We ran rev-vdW-DF2 on parallel-stacked bilayer MoS2 along the AbA BcB → AbA CaC sliding path (biaxial strain of +4%, stacking sequence read from the bottom up, capital letters denote anions) (remark: not checked against measurements; sensitive to the choice of valence shells) and found that its interlayer binding energy Eb is 22.06 meV/Å², its potential energy barrier for sliding one layer over the other is 18.83 meV per unit cell, its E_barrier/A for interlayer sliding is 2.009 meV/Å² and its interlayer shear strength is 536 MPa.
We ran r²SCAN+rVV10 on a stack of α-In2Se3 (fourfold side up), α-In2Se3 (fourfold side down) and α-In2Se3 (fourfold side down) (bottom to top) in AcBbA BcCaB CaAbC stacking (stacking sequence read from the bottom up, capital letters denote anions) (remark: not checked against measurements; rough, as the gap is nearly or fully closed) and found that its Eb per interface is 15.58 meV/Å², its dipole potential step (upper vacuum relative to lower vacuum) is -854.4 mV and its 2D sheet polarization normal to the plane (positive toward the top) is -7.565 pC/m.
When 5L WS2 (AbA/CaC/AbA/CaC/AbA stacking) (stacking sequence read from the bottom up, capital letters denote anions) is calculated with r²SCAN+rVV10 (remark: not checked against measurements), the Eb per interface is 22.31 meV/Å².
When a bilayer of H-WSTe (S-W-Te from the bottom) on MoSe2 sliding from AbA BcB to AbA CaC stacking (atomic planes listed from the bottom, A/B/C for anions, layers strained to share one in-plane unit cell) is calculated with LDA (remark: not checked against measurements; the LDA lacks long-range dispersion), the interlayer binding energy (in AbA BcB stacking) is 13.97 meV/Å².
When a vertical heterostructure of one SnSe2 monolayer on one polar α-In2Se3-type In2S3 monolayer (1×1-on-1×1 heterostructure, misfit strain in the polar layer, its tetrahedral side in contact, its dipole directed toward SnSe2) is calculated with optB86b-vdW (remark: not checked against measurements), the interlayer binding energy Eb is 19.65 meV/Å², the van der Waals gap (distance between facing atomic planes) is 2.980 Å and the electrostatic potential step ΔV (upper minus lower vacuum) is 1.425 V.
We ran LDA on a 5-layer stack of WSe2 in AbA BaB CbC BcB CbC stacking (stacking sequence read from the bottom up, capital letters denote anions) (remark: not checked against measurements; the LDA lacks long-range dispersion) and found that its Eb per interface is 13.18 meV/Å².
When a stack of MoSe2, MoSe2 and WSe2 (bottom to top) in AbA CaC BcB stacking (sites lettered from the bottom, anions in capitals, strained to a common lattice) is calculated with LDA (remark: not checked against measurements; the LDA lacks long-range dispersion), the Eb per interface is 12.93 meV/Å².
We ran rev-vdW-DF2 on a bilayer of GaSe-type Ga2SSe (Se-Ga-Ga-S from the bottom) on H-MoTe2 sliding from AbA BccB to AbA CaaC stacking (atomic planes listed from the bottom, A/B/C for anions, layers strained to share one in-plane unit cell) (remark: not checked against measurements; sensitive to the choice of valence shells) and found that its interlayer binding energy (in AbA BccB stacking) is 19.23 meV/Å², its sliding barrier (out of AbA BccB stacking) is 20.07 meV per unit cell, its sliding barrier per area (out of AbA BccB stacking) is 1.785 meV/Å², its sliding barrier (out of AbA CaaC stacking) is 11.14 meV per unit cell and its peak interlayer shear stress (out of AbA BccB stacking) is 400 MPa.
We ran r²SCAN+rVV10 on an antiparallel bilayer of GaS sliding from AbbA BaaB to AbbA CbbC stacking (stacking sequence read from the bottom up, capital letters denote anions) (remark: not checked against measurements) and found that its interlayer binding energy (in AbbA BaaB stacking) is 15.34 meV/Å², its sliding barrier (out of AbbA BaaB stacking) is 14.48 meV per unit cell, its sliding barrier per area (out of AbbA BaaB stacking) is 1.307 meV/Å² and its sliding barrier (out of AbbA CbbC stacking) is 11.09 meV per unit cell.
When a 4-layer stack of InSe in AbbA CaaC AccA CbbC stacking (stacking sequence read from the bottom up, capital letters denote anions) is calculated with LDA (remark: not checked against measurements; the LDA lacks long-range dispersion), the Eb per interface is 10.07 meV/Å².
When parallel bilayer BN on the sliding pathway with initial state Ab Bc and final state Ab Ca (biaxial strain of +1%, stacking sequence read from the bottom up, capital letters denote anions) is calculated with LDA (remark: not checked against measurements; the LDA lacks long-range dispersion), the interlayer binding energy Eb is 10.34 meV/Å².
We ran optB86b-vdW on a bilayer of MoSSe (Se-Mo-S from the bottom) on WSe2 sliding from AbA BaB to AbA CbC stacking (atomic planes listed from the bottom, A/B/C for anions, layers strained to share one in-plane unit cell) (remark: not checked against measurements; sensitive to the choice of valence shells) and found that its interlayer binding energy for AbA BaB stacking is 25.36 meV/Å², its activation barrier Ea for lateral sliding from the AbA BaB stacking order is 29.13 meV per unit cell, its energy barrier per unit area for sliding out of AbA BaB stacking is 3.164 meV/Å², its energy barrier to leaving the AbA CbC stacking order by sliding is 2.73 meV per unit cell and its peak shear stress τ_peak for interlayer slip from AbA BaB stacking is 646 MPa.
We ran LDA on a 5-layer stack of GaSe in AbbA BccB AbbA BccB AbbA stacking (sites lettered from the bottom, anions in capitals) (remark: not checked against measurements; the LDA lacks long-range dispersion) and found that its Eb per interface is 8.88 meV/Å².
We ran r²SCAN+rVV10 on single-layer AlTe with a GaSe-type structure stacked on polar single-layer α-In2Se3 (1×1 on 1×1 cells, the polar layer strained to fit, the polar layer's dipole away from GaSe-type AlTe, which lies on its sixfold side) (remark: not checked against measurements) and found that its interlayer binding energy Eb is 15.98 meV/Å², its van der Waals gap (distance between facing atomic planes) is 3.240 Å, its electrostatic potential step ΔV (upper minus lower vacuum) is -1.001 V and its electron transfer from the polar layer to GaSe-type AlTe is -7.70 ×10¹² cm⁻².
We ran r²SCAN+rVV10 on a single WS2 sheet placed on a single polar sheet of CuInP2S6 ((2×2) on (1×1), polar sheet strained to be commensurate, its out-of-plane polarisation away from the WS2 stacked on its non-Cu side) (remark: not checked against measurements) and found that its interlayer binding energy Eb is 15.49 meV/Å², its van der Waals gap (distance between facing atomic planes) is 3.330 Å, its electrostatic potential step ΔV (upper minus lower vacuum) is -0.498 V and its areal density of electrons transferred from the polar layer to WS2 is -0.07 ×10¹² cm⁻².
We ran rev-vdW-DF2 on a bilayer of WSSe (Se-W-S from the bottom) on MoSSe (Se-Mo-S from the bottom) sliding from AbA BcB to AbA CaC stacking (atomic planes listed from the bottom, A/B/C for anions, layers strained to share one in-plane unit cell) (remark: not checked against measurements; sensitive to the choice of valence shells) and found that its interlayer binding energy for AbA CaC stacking is 23.15 meV/Å², its activation barrier Ea for lateral sliding from the AbA CaC stacking order is 21.15 meV per unit cell, its energy barrier per unit area for sliding out of AbA CaC stacking is 2.340 meV/Å², its sliding barrier (out of AbA BcB stacking) is 12.17 meV per unit cell and its peak shear stress τ_peak for interlayer slip from AbA CaC stacking is 597 MPa.
We ran optB86b-vdW on a bilayer of MoSSe (S-Mo-Se from the bottom) on MoSSe (Se-Mo-S from the bottom) sliding from AbA BcB to AbA CaC stacking (stacking sequence read from the bottom up, capital letters denote anions) (remark: not checked against measurements; sensitive to the choice of valence shells) and found that its interlayer binding energy Eb is 25.24 meV/Å², its potential energy barrier for sliding one layer over the other is 16.88 meV per unit cell, its E_barrier/A for interlayer sliding is 1.874 meV/Å² and its interlayer shear strength is 510 MPa.
When a pair of identically oriented H-MoTe2 monolayers gliding over each other from AbA BcB to AbA CaC stacking (biaxial strain of +4%, stacking sequence read from the bottom up, capital letters denote anions) is calculated with optB86b-vdW (remark: not checked against measurements; sensitive to the choice of valence shells), the interlayer binding energy Eb is 24.61 meV/Å², the potential energy barrier for sliding one layer over the other is 27.43 meV per unit cell, the E_barrier/A for interlayer sliding is 2.366 meV/Å² and the interlayer shear strength is 569 MPa.
We ran rev-vdW-DF2 on parallel bilayer InSe (lower)/CdBr2 (upper) under interlayer sliding (initial stacking AbbA BcA, final stacking AbbA CaB) (atomic planes listed from the bottom, A/B/C for anions, layers strained to share one in-plane unit cell) (remark: not checked against measurements; sensitive to the choice of valence shells) and found that its interlayer binding energy (in AbbA CaB stacking) is 13.65 meV/Å², its sliding barrier (out of AbbA CaB stacking) is 15.93 meV per unit cell, its sliding barrier per area (out of AbbA CaB stacking) is 1.141 meV/Å², its sliding barrier (out of AbbA BcA stacking) is 15.33 meV per unit cell and its peak interlayer shear stress (out of AbbA CaB stacking) is 254 MPa.
We ran r²SCAN+rVV10 on a 3-layer stack of MoSi2N4 in AbBcBbA CaAbAaC AbBcBbA stacking (stacking sequence read from the bottom up, capital letters denote anions) (remark: not checked against measurements) and found that its Eb per interface is 26.75 meV/Å², its dipole potential step (upper vacuum relative to lower vacuum) is 0.0 mV and its 2D sheet polarization normal to the plane (positive toward the top) is 0.000 pC/m.
We ran optB86b-vdW on a bilayer of GaSe-type In2SSe (S-In-In-Se from the bottom) on InSe sliding from AbbA BccB to AbbA CaaC stacking (atomic planes listed from the bottom, A/B/C for anions, layers strained to share one in-plane unit cell) (remark: not checked against measurements; sensitive to the choice of valence shells) and found that its interlayer binding energy (in AbbA BccB stacking) is 18.91 meV/Å², its sliding barrier (out of AbbA BccB stacking) is 21.94 meV per unit cell, its sliding barrier per area (out of AbbA BccB stacking) is 1.597 meV/Å², its sliding barrier (out of AbbA CaaC stacking) is 20.01 meV per unit cell and its peak interlayer shear stress (out of AbbA BccB stacking) is 348 MPa.
When a vertical heterostructure of one MoS2 monolayer on one polar α-In2Se3-type Al2Se3 monolayer ((2×2)/(√3×√3)R30° supercell, polar layer strained to match, polarization pointing away from MoS2 on its octahedral side) is calculated with r²SCAN+rVV10 (remark: not checked against measurements), the interlayer binding energy Eb is 15.55 meV/Å², the van der Waals gap (distance between facing atomic planes) is 3.480 Å, the electrostatic potential step ΔV (upper minus lower vacuum) is -2.084 V and the areal density of electrons transferred from the polar layer to MoS2 is 2.15 ×10¹² cm⁻².
When a bilayer of α-In2Se3-type Ga2S3 (fourfold side down) sliding from AbBcA BaAcB to AbBcA CbBaC stacking (sites lettered from the bottom, anions in capitals) is calculated with LDA (remark: not checked against measurements; the LDA lacks long-range dispersion), the interlayer binding energy (in AbBcA BaAcB stacking) is 9.00 meV/Å².
We ran LDA on a 4-layer MoSe2 slab with the stacking sequence AbA CaC BcB CbC (stacking sequence read from the bottom up, capital letters denote anions) (remark: not checked against measurements; the LDA lacks long-range dispersion) and found that its Eb per interface is 13.13 meV/Å².
When a two-layer heterojunction with Bi2Se3 above and polar α-In2Se3 below (1×1-on-1×1 heterostructure, misfit strain in the polar layer, its tetrahedral side in contact, its dipole directed toward Bi2Se3) is calculated with optB86b-vdW (remark: not checked against measurements), the interlayer binding energy Eb is 20.71 meV/Å² and the van der Waals gap (distance between facing atomic planes) is 2.790 Å.
When a 3-layer stack of WSi2N4 in AbBcBbA CaAbAaC AcCbCcA stacking (sites lettered from the bottom, anions in capitals) is calculated with r²SCAN+rVV10 (remark: not checked against measurements), the Eb per interface is 28.86 meV/Å², the dipole potential step (upper vacuum relative to lower vacuum) is -134.1 mV and the 2D sheet polarization normal to the plane (positive toward the top) is -1.187 pC/m.